DFT results

Q: What does HSE06 give for C on Ga's site with added H near the interface of Al2O3 on GaN(0001) (3.3 Å into the GaN from its (0001) gallium-face interface with Al2O3 (interface 1)) (remark: one site in one model; the passivant doesn't stay bonded at the defect; this method missed its lab check)?
A: The energy of the +2/0 transition level relative to the valence-band edge of GaN is 2.20 eV.

Q: What does HISS give for a near-interface O_i at the GaN(0001)/Al2SiO5 interface (0.4 Å into the amorphous Al2SiO5 from interface 2, the N face, (000-1), of GaN against Al2SiO5, bonded to 1 H + 1 N at charge 0, bonded to 2 Al at charge -2) (remark: one site in one model; a metastable level in HSE06; includes a wider rearrangement of the stack; the defect moves or rebonds away from this site; the same calculation in HSE06 missed its lab check)?
A: The energy of the 0/-1 transition level relative to the valence-band edge of GaN is 0.89 eV and the energy of the -1/-2 transition level relative to the valence-band edge of GaN is 0.93 eV.

Q: What does HSE06 give for an N vacancy near the interface of SiO2 on the polar faces of GaN (5.9 Å into the GaN from interface 2, the N face, (000-1), of GaN against SiO2) (remark: one site in one model; an unsure charge correction; this method missed its lab check)?
A: The energy of the +3/+1 transition level relative to the valence-band edge of GaN is 0.56 eV.

Task: estimate the r2SCAN result for a near-interface H_i at the GaN(0001)/HfO2 interface (1.2 Å into the GaN from interface 1, the Ga face, (0001), of GaN against HfO2, bonded to 1 N at charge +1, bonded to 1 Ga + 1 Hf at charge -1) (remark: one site in one model; its depth differs with its charge; the same calculation in HSE06 missed its lab check).
Answer: energy of the +1/-1 transition level relative to the valence-band edge of GaN 1.41 eV

Task: estimate the TASK result for a Ga vacancy near the interface of pseudomorphic Al0.25Ga0.75N on GaN(0001) (4.2 Å into the GaN from interface 2, the N face, (000-1), of GaN against Al0.25Ga0.75N, at a site bonded to 4 N) (remark: one site in one model; the defect moves or rebonds away from this site; includes a wider rearrangement of the stack; the same calculation in HSE06 missed its lab check).
Answer: energy of the +3/0 transition level relative to the valence-band edge of GaN 0.12 eV

Task: estimate the r2SCAN result for interstitial H near the interface of Si3N4 on GaN(1-100) (0.8 Å into the amorphous Si3N4 from interface 2, bonded to 1 N at charge +1, bonded to 1 Ga + 1 Si at charge -1) (remark: one site in one model; one charge is only metastable; the same calculation in HSE06 missed its lab check).
Answer: energy of the +1/0 transition level relative to the valence-band edge of GaN 4.33 eV and energy of the +1/-1 transition level relative to the valence-band edge of GaN 2.78 eV

Q: What does HISS give for near-interface Ga vacancy in a pseudomorphic Al0.5Ga0.5N/GaN(0001) heterostructure (interface 1 (Ga-polar (0001) GaN vs Al0.5Ga0.5N), 1.6 Å into Al0.5Ga0.5N, 4 N nearest neighbours) (remark: one site in one model; the same calculation in HSE06 missed its lab check)?
A: The energy of the 0/-1 transition level relative to the valence-band edge of GaN is 1.68 eV, the energy of the -1/-2 transition level relative to the valence-band edge of GaN is 2.18 eV and the energy of the -2/-3 transition level relative to the valence-band edge of GaN is 2.66 eV.